Computed values

| compound | system | theory | remark | relative contribution of O orbitals to the VB edge | fraction of Ti character at the bottom of the conduction band | fraction of O character at the bottom of the conduction band |
|---|---|---|---|---|---|---|
| perovskite BaTiO3:Zr (1 Zr_Ti per 8 f.u.) | R3m, cell relaxed at zero pressure | r²SCAN+rVV10 | not checked against measurements | 0.99 | 0.86 | 0.10 |